Computed values

| crystal | system | functional | remark | frequency of the a-polarised soft phonon [cm^-1] | soft-mode wavenumber along b [cm^-1] | ω_soft (E ∥ c) [cm^-1] | relative weight of the soft mode in the phonon part of the permittivity (E ∥ a) | soft-mode fraction of the ionic dielectric constant along b | relative weight of the soft mode in the phonon part of the permittivity (E ∥ c) |
|---|---|---|---|---|---|---|---|---|---|
| anatase-phase TiO2 in which hafnium replaces 1 of the titanium atoms in 8 formula units | (101) film at -2% biaxial strain, space group Cm, the ideal anatase cell's axes | LDA | the same calculation in r2SCAN+rVV10 missed its lab check; r2SCAN+rVV10 missed a lab check of how strain shifts anatase's soft mode | 104 | 265 | 314 | 0.12 | 0.46 | 0.25 |